DFT results

At the r2SCAN meta-GGA level, a-B<sub>0.53</sub>Zn<sub>0.29</sub>Mg<sub>0.18</sub>O<sub>1.265</sub> (remark: a learned potential made the glass) shows a static dielectric constant of 7.53. At the r2SCAN meta-GGA level, a-Ge<sub>0.43</sub>Te<sub>0.17</sub>S<sub>0.4</sub> (remark: a learned potential made the glass) shows a static dielectric constant of 15.5. At the r2SCAN meta-GGA level, amorphous B70Si24Sr6 oxide (remark: a learned potential made the glass) shows a static dielectric constant of 4.24. At the r2SCAN meta-GGA level, a-Ti<sub>0.72</sub>La<sub>0.28</sub>O<sub>1.86</sub> (remark: a learned potential made the glass) shows a static dielectric constant of 28.8. At the r2SCAN meta-GGA level, a-Sn<sub>0.08</sub>Se<sub>0.51</sub>S<sub>0.41</sub> (remark: a learned potential made the glass) shows a static dielectric constant of 7.89. According to r2SCAN meta-GGA, amorphous Hf52Al48 oxide (remark: a learned potential made the glass) has a static dielectric constant of 14.8. At the r2SCAN meta-GGA level, a-Na<sub>0.34</sub>Al<sub>0.31</sub>Si<sub>0.2</sub>Mg<sub>0.15</sub>O<sub>1.185</sub> (remark: a learned potential made the glass) shows a static dielectric constant of 7.48. According to r2SCAN meta-GGA, a-Hf<sub>0.72</sub>Zr<sub>0.21</sub>Si<sub>0.07</sub>O<sub>2</sub> (remark: a learned potential made the glass) has a static dielectric constant of 18.0. According to r2SCAN meta-GGA, a-Al<sub>0.59</sub>Ti<sub>0.29</sub>Hf<sub>0.12</sub>O<sub>1.705</sub> (remark: a learned potential made the glass) has a static dielectric constant of 14.5. According to r2SCAN meta-GGA, amorphous Si76B24 oxynitride with 12% N (remark: a learned potential made the glass) has a static dielectric constant of 3.90. According to r2SCAN meta-GGA, a-Al<sub>0.51</sub>B<sub>0.22</sub>Ba<sub>0.16</sub>Si<sub>0.11</sub>O<sub>1.475</sub> (remark: a learned potential made the glass) has a static dielectric constant of 7.90. According to r2SCAN meta-GGA, amorphous silicon aluminum boron oxynitride (Al/(Si+Al+B) = 0.18, B/(Si+Al+B) = 0.06, N/(N+O) = 0.46) (remark: a learned potential made the glass) has a static dielectric constant of 6.47.